First-principles data

* Ni diffusion along the (101̄2)[12̄10] symmetric tilt grain boundary in hcp Ru: GGA-PBEsol (remark: the same calculation in r2SCAN missed its lab check) migration barrier of the Ni_Ru–V_Ru complex in the [12̄10] direction 2.70 eV, migration barrier of the Ni_Ru–V_Ru complex in the [101̄1̄] direction 2.78 eV, Ni interstitial/interstitialcy migration energy, [12̄10] direction 0.75 eV